Simulation summary

Within HSE12s, Se substituting for Te (next to 1 Bi and 5 Sn) in Sn4BiTe5 (I4/m) (1 in 15) is found to have a density of states within about 0.4 eV of the Fermi energy of 0.348 states/eV per atom.

Within BLYP, a neutral Au vacancy (site 2 of 5) in Mg2Au9 (P-1) (33-atom cell) is found to have a density of states within about 0.4 eV of the Fermi energy of 0.270 states/eV per atom.

BiInTi6 (#200) was studied in LDA, where its density of states within about 0.4 eV of the Fermi energy equals 1.533 states/eV per atom.

Within rev-vdW-DF2, the Mo_Ta (q = 0) defect in MoNbTa2Se8 (#187) (periodic cell with 36 atoms) is found to have a density of states within about 0.4 eV of the Fermi energy of 0.536 states/eV per atom.

Within optB88-vdW, the Ni_Sc defect in NaCl-type ScS (1-in-16 replacement) is found to have a density of states within about 0.4 eV of the Fermi energy of 0.524 states/eV per atom.

The S_C defect (next to 1 Cr and 5 Mo) in CrMo5C6 (#44) (1-in-12 replacement) was studied in PBEsol, where its density of states within about 0.4 eV of the Fermi energy equals 0.256 states/eV per atom.

Mg3CaBa2 (#123) was studied in PBEsol, where its density of states within about 0.4 eV of the Fermi energy equals 0.913 states/eV per atom, its isotropic shear modulus μ (Hill approximation) equals 12.57 GPa, its VRH-averaged elastic modulus E equals 31.14 GPa, its elastic constant C11 equals 26.35 GPa, its elastic constant C12 equals 16.05 GPa and its elastic constant C13 equals 15.92 GPa.

The Ga_Sn defect (site 2 of 2) in Sn4MgSe5 (#12) (1-in-12 replacement) was studied in HSE06, where its density of states within about 0.4 eV of the Fermi energy equals 0.174 states/eV per atom.

Within r²SCAN, a neutral Ag-on-Co antisite in Mo6CoAg (Pm-3) (32-atom cell) is found to have a density of states within about 0.4 eV of the Fermi energy of 0.830 states/eV per atom and a degree of spin polarisation around E_F of -13.30 %.

Within PBEsol, a neutral C vacancy (next to 4 Nb and 2 V) in NbVC (C2/m) (36-atom cell) is found to have a density of states within about 0.4 eV of the Fermi energy of 0.684 states/eV per atom.

Within HSE06+D3(BJ), the Cl_Se defect (site 3 of 3) in PtTaSSe3 (#156) (1-in-12 replacement) is found to have a density of states within about 0.4 eV of the Fermi energy of 0.322 states/eV per atom.

The Lu_Pt defect in fluorite-type Sn2Pt (#225) (1-in-8 replacement) was studied in r²SCAN+SOC, where its density of states within about 0.4 eV of the Fermi energy equals 0.365 states/eV per atom.

The Mg_Li defect in CdLiRb2F6 (#225) (1-in-4 replacement) was studied in HSE12, where its density of states within about 0.4 eV of the Fermi energy equals 0.264 states/eV per atom.

Within HSEsol, the Y_Mg (q = 0) defect in Y2MgN (#194) (periodic cell with 32 atoms) is found to have a density of states within about 0.4 eV of the Fermi energy of 0.726 states/eV per atom.

The Ni_Cu defect (site 3 of 9) in Sn4Cu9AgPd2 (#6) (1-in-18 replacement) was studied in HSE06, where its density of states within about 0.4 eV of the Fermi energy equals 0.249 states/eV per atom.

Al3NiPd2Zr3 (#189) was studied in TPSS, where its density of states within about 0.4 eV of the Fermi energy equals 0.566 states/eV per atom.

Al substituting for Sn in SnSi7 (P21/m) (1 in 8) was studied in rVV10, where its density of states within about 0.4 eV of the Fermi energy equals 0.132 states/eV per atom.

Within PBEsol, Fe4RhNi3 (Pmma) is found to have a density of states within about 0.4 eV of the Fermi energy of 1.142 states/eV per atom, a degree of spin polarisation around E_F of -8.52 % and a maximum local spin moment of 2.585 μB.

Within HSE06, Ru5Ta2As (#55) is found to have a density of states within about 0.4 eV of the Fermi energy of 0.292 states/eV per atom.

Sn4Ge3Si5 (#25) was studied in HSE06, where its density of states within about 0.4 eV of the Fermi energy equals 0.039 states/eV per atom.

Within rVV10, Cu substituting for Ni (site 3 of 4) in Fe3CoNi4 (R3m) (25% Cu) is found to have a density of states within about 0.4 eV of the Fermi energy of 1.217 states/eV per atom, a degree of spin polarisation around E_F of -14.74 %, a total spin moment m_s of the cell of 9.112 μB and a maximum local spin moment of 2.406 μB.

MoTiZr2Se8 (#12) was studied in HSE06, where its density of states within about 0.4 eV of the Fermi energy equals 0.387 states/eV per atom.

The Ge_Al defect in Al2Zn9Y3 (#12) (1-in-4 replacement) was studied in r²SCAN, where its density of states within about 0.4 eV of the Fermi energy equals 0.406 states/eV per atom.

Sn3Ge4 (#12) was studied in PBEsol, where its density of states within about 0.4 eV of the Fermi energy equals 0.084 states/eV per atom, its isotropic shear modulus μ (Hill approximation) equals 31.38 GPa, its VRH-averaged elastic modulus E equals 78.79 GPa, its Poisson's ratio ν_H in the Hill approximation equals 0.256, its Vickers hardness (empirical model) equals 4.738 GPa and its longitudinal sound velocity v_l (polycrystalline) equals 4.157 km s⁻¹.